{"compound": "GaAlP2", "space_group": "P-4m2", "method": "LAK", "orientationally averaged effective hole mass (harmonic average) [m_0]": 0.322}
{"compound": "SnSi4C5", "space_group": "R3m", "system": "+3.6% biaxial strain in the (11-20) plane, other dimensions held", "method": "PBEsol", "average nearest-neighbor distance [Å]": 1.954, "shortest Si–neighbor distance in the first coordination shell [Å]": 1.903, "longest Si bond length in the first coordination shell [Å]": 2.000}
{"compound": "Ca3PCl3 perovskite", "system": "+2.4% shear strain between [110] and [001]", "method": "HSE06@PBE", "computed band-gap energy [eV]": 2.79}
{"compound": "high quartz (silica)", "system": "+3% biaxial strain in the (10-10) plane", "method": "PW91", "computed band-gap energy [eV]": 5.41, "lab value": "unstrained SiO2 (phase not stated): band gap = 9.0 eV (indirect)"}
{"compound": "gallium telluride", "system": "two-dimensional crystal, +0.75% biaxial strain in its plane", "method": "LDA", "lowest zone-center optical phonon frequency (negative if imaginary) [cm-1]": 46.19}
{"compound": "quartz-type germanium dioxide", "system": "+3% biaxial strain in the (0001) plane, other dimensions held", "method": "HSE06@PBE", "computed min. direct gap [eV]": 5.299, "lab value": "unstrained GeO2 (hexagonal, quartz type, P3121): band gap = 6.6 eV"}
{"compound": "CuGaI4", "space_group": "P2/m", "method": "PBE+D3(BJ)", "I-site bond length averaged over the 3 nearest neighbours [Å]": 2.817}
{"compound": "MoSeTe", "space_group": "P-6m2", "system": "+0.75% biaxial strain in the (0001) plane", "method": "rev-vdW-DF2", "ε_⊥ (normal to the (0001) plane) [%]": -0.331}
{"compound": "calcium metatantalate", "space_group": "P42/mnm", "method": "PBEsol", "orientationally averaged effective hole mass (harmonic average) [m_0]": 2.487}
{"compound": "Ge3Si2C7", "space_group": "Cm", "method": "PBE", "mean density of states in a window of roughly ±0.4 eV centred on E_F [states/eV per atom]": 0.169}
{"compound": "Zr2VWMn4", "space_group": "R-3m", "method": "revPBE", "remark": "doubtful: it includes the strain energy of another functional's geometry", "formation energy per atom [eV per atom]": 0.00}
{"compound": "AgInPBr", "space_group": "I212121", "system": "at 2 GPa", "method": "LDA", "computed min. direct gap [eV]": 0.625}
{"compound": "Zr2MoRu3Si3", "space_group": "Amm2", "system": "+0.75% biaxial strain in the (001) plane", "method": "r²SCAN", "volume [A^3/atom]": 15.3}
{"compound": "TiTaMo4", "space_group": "P2/m", "system": "-0.75% biaxial strain in the (001) plane", "method": "LDA", "volume [A^3/atom]": 15.3}
{"compound": "zirconium disulfide", "system": "two-dimensional crystal, -1% biaxial strain in its plane", "method": "PBE", "E(ε) − E(0) [meV per atom]": 2.712, "average in-plane stress (tensile positive) [N/m]": -0.942}
{"compound": "barium manganese arsenide", "space_group": "I4/mmm", "system": "at 20 GPa", "method": "PBEsol", "ρ [g/cm3]": 8.017, "average nearest-neighbor distance [Å]": 2.454, "Mn-site bond length averaged over the 4 nearest neighbours [Å]": 2.295}